near-interface oxygen vacancy in a-HfO2/a-InGaZn4O7, a-InGaZn4O7 side, 0.6 Å from interface 1, local coordination 1 Ga + 1 Hf + 1 Zn; HISS (remark: one site in one model; one charge is only metastable; the glass itself may hold the carrier; a nearby site is lower; a lower state of another sort isn't counted; includes a wider rearrangement of the stack; not converged with the cell's size; a lower structure may be missing; the same calculation in HSE06 missed its lab check); (+2/+1) charge transition level above the VBM of amorphous InGaZn4O7: 4.17 eV; (+2/0) charge transition level above the VBM of amorphous InGaZn4O7: 3.66 eV
silicon substituting for zinc together with added hydrogen near the amorphous Al2O3/amorphous InGaZn4O7 interface, 2.6 angstroms inside the InGaZn4O7 (amorphous) from interface 1; r²SCAN (remark: one site in one model; one charge is only metastable; includes a wider rearrangement of the stack; the same calculation in HSE06 missed its lab check); (+3/+2) charge transition level above the VBM of amorphous InGaZn4O7: 3.61 eV